- (010) PtPdP<sub>4</sub> surface (P2<sub>1</sub>/c, monoclinic): r2SCAN meta-GGA E<sub>surf</sub> 1.37 J/m^2
- Ca<sub>2</sub>O<sub>2</sub>F<sub>2</sub> (P6<sub>3</sub>/mmc, hexagonal): BSE on r²SCAN O K-edge XLD 16.54 Mb, BSE core-exciton binding energy of the first O K-edge peak 5.6 eV
- Pb<sub>4</sub>SrSe<sub>5</sub> (P4/mmm, tetragonal): r²SCAN+rVV10 compression modulus 53 GPa
- BiMnCs (P4/nmm, tetragonal), temperature: 300, mass of: Mn, mass: 130.0: Boltzmann equation in r²SCAN+rVV10, with Mn's mass set to 130 (remark: without scattering by spins) κ<sub>L</sub> along b at room temperature (r2SCAN, phonon BTE, modified mass for one element) 2.50 W m-1 K-1, κ<sub>L</sub> along c at room temperature (r2SCAN BTE, mass of one atomic species changed) 0.71 W m-1 K-1